With r2SCAN+rVV10, we obtain for the cubic LuS(100)/orthorhombic PdSe2(001) interface a shortest film–substrate distance of 2.73 Å and an interfacial dipole of -2.23 eV.
With r2SCAN+rVV10, we obtain for the fluorite-type NiSi2(110)/triclinic In4Sn3O12(100) interface a shortest film–substrate distance of 1.67 Å and an interfacial dipole of 0.00531 eV.
With r2SCAN+rVV10, we obtain for P21/c As2Se3(010) on P6222 CrSi2(10-10) a shortest film–substrate distance of 2.41 Å.
Calculations on P42/mnm TaO2(100) on I41/a CaWO4(101) with r2SCAN+rVV10 yield a shortest film–substrate distance of 2.13 Å and an interfacial dipole of 2.27 eV.
Calculations on Pm-3m ScAl3(111) on P-3m1 SrMg2As2(0001) with r2SCAN+rVV10 yield a shortest film–substrate distance of 2.72 Å and an interfacial dipole of 1.16 eV.
Calculations on Fm-3m Pt(111) on P-3m1 Ag2BaS2(0001) with r2SCAN+rVV10 yield a shortest film–substrate distance of 2.38 Å and an interfacial dipole of 1.13 eV.
Calculations on the tetragonal MoSi2(101)/rhombohedral CaCN2(01-12) interface with r2SCAN+rVV10 yield a shortest film–substrate distance of 1.84 Å and an interfacial dipole of 2.49 eV.
With r2SCAN+rVV10, we obtain for the cubic RbCl(100)/cubic Si(111) interface a shortest film–substrate distance of 2.22 Å.
Calculations on the tetragonal MgF2(110)/trigonal SiO2(10-10) interface, coincidence cell 2 with r2SCAN+rVV10 yield a shortest film–substrate distance of 1.61 Å.
With r2SCAN+rVV10, we obtain for the fcc Ag(111)/cubic Rb2PtCl6(111) interface, coincidence cell 3 a shortest film–substrate distance of 2.64 Å and an interfacial dipole of -0.718 eV.
Calculations on Fm-3m Al(110) on R-3m CuCrO2(11-20), fit 3 with r2SCAN+rVV10 yield a shortest film–substrate distance of 1.83 Å and an interfacial dipole of 0.677 eV.
Calculations on Fd-3m ScNi2(100) on P42/nmc HfO2(001) with r2SCAN+rVV10 yield a shortest film–substrate distance of 1.99 Å and an interfacial dipole of -0.0604 eV.
Calculations on the orthorhombic Cu3Sn(001)/orthorhombic Bi2TeO6(110) interface with r2SCAN+rVV10 yield a shortest film–substrate distance of 1.94 Å and an interfacial dipole of -0.0122 eV.
With r2SCAN+rVV10, we obtain for the cubic BaMoO3(100)/hexagonal BaAgP(10-10) interface a shortest film–substrate distance of 2.22 Å and an interfacial dipole of -0.0958 eV.
Calculations on the cubic TiN(100)/orthorhombic TcP3(100) interface with r2SCAN+rVV10 yield a shortest film–substrate distance of 2.55 Å and an interfacial dipole of -1.85 eV.
Calculations on Fm-3m Pd(111) on P3121 GaPO4(10-10), fit 2 with r2SCAN+rVV10 yield a shortest film–substrate distance of 2.14 Å and an interfacial dipole of -0.0892 eV.
Calculations on the cubic LaSe(100)/cubic BaS(100) interface with r2SCAN+rVV10 yield a shortest film–substrate distance of 3.24 Å and an interfacial dipole of 0.322 eV.
Calculations on the tetragonal Cu2ZnSnSe4(100)/cubic InP(100) interface with r2SCAN+rVV10 yield a shortest film–substrate distance of 2.23 Å.
Calculations on the monoclinic Mg3P2O8(011)/SiO2(100) [I-42d] interface with r2SCAN+rVV10 yield a shortest film–substrate distance of 1.63 Å.
With r2SCAN+rVV10, we obtain for the SiO2(100) [P4_12_12]/cubic Sc4C3(110) interface, coincidence cell 2 a shortest film–substrate distance of 1.77 Å.
Calculations on Pnma IrSi(010) on P63/m Ba4Ta2O9(0001) with r2SCAN+rVV10 yield a shortest film–substrate distance of 3.40 Å and an interfacial dipole of 1.47 eV.
With r2SCAN+rVV10, we obtain for the fcc Ag(110)/monoclinic Bi2In4S9(001) interface, coincidence cell 3 a shortest film–substrate distance of 2.54 Å and an interfacial dipole of -0.743 eV.
Calculations on the C49 ZrSi2(001)/cubic Y2O3(110) interface with r2SCAN+rVV10 yield a shortest film–substrate distance of 1.78 Å and an interfacial dipole of 2.58 eV.
With r2SCAN+rVV10, we obtain for the orthorhombic ZrGe2(021)/trigonal Ge2Sb2Te5(0001) interface a shortest film–substrate distance of 2.93 Å and an interfacial dipole of 0.313 eV.
Calculations on P4/mmm FePt(101) on R-3m KPrTe2(0001) with r2SCAN+rVV10 yield a shortest film–substrate distance of 3.28 Å and an interfacial dipole of 2.39 eV.
With r2SCAN+rVV10, we obtain for the hexagonal WC(10-10)/TiO2(100) [P4_2/mnm] interface a shortest film–substrate distance of 2.15 Å and an interfacial dipole of -0.557 eV.
With r2SCAN+rVV10, we obtain for the cubic Ca(100)/tetragonal LaCuOS(001) interface, coincidence cell 2 a shortest film–substrate distance of 2.86 Å and an interfacial dipole of -0.780 eV.
Calculations on the cubic CoAl(110)/rhombohedral KSmS2(10-14) interface with r2SCAN+rVV10 yield a shortest film–substrate distance of 2.34 Å and an interfacial dipole of 2.30 eV.
With r2SCAN+rVV10, we obtain for the rutile RuO2(110)/β-Lu2Si2O7(010) interface, coincidence cell 2 a shortest film–substrate distance of 2.15 Å and an interfacial dipole of 0.0183 eV.
With r2SCAN+rVV10, we obtain for the fcc Pt(111)/monoclinic Te2O5(001) interface a shortest film–substrate distance of 2.06 Å and an interfacial dipole of -0.234 eV.
Calculations on the rhombohedral Pt3Te4(0001)/hexagonal SrAs(10-10) interface with r2SCAN+rVV10 yield a shortest film–substrate distance of 2.78 Å and an interfacial dipole of 2.00 eV.
With r2SCAN+rVV10, we obtain for the fcc Cu(100)/wolframite InNbO4(010) interface a shortest film–substrate distance of 1.98 Å and an interfacial dipole of 0.101 eV.